Simulation summary

Sc5Sn3Se (P6_3/mcm) | r2SCAN | ε_2^inter(3 eV): 12 | ε_2^inter(5 eV): 9.3
TlBa3I2 (Immm) | r2SCAN+rVV10 | closest Tl–Ba contact distance: 3.41 Å | closest Ba–I contact distance: 3.54 Å
BaLa3Ag4 (P4/mmm) | r2SCAN | real relative permittivity (n² − k²) at 633 nm: -0.82 | Im(ε) at 633 nm: 14
La3Ag2Al (P4/mmm) | r2SCAN | ε_2^inter(3 eV): 9.7 | ε_2^inter(5 eV): 5.1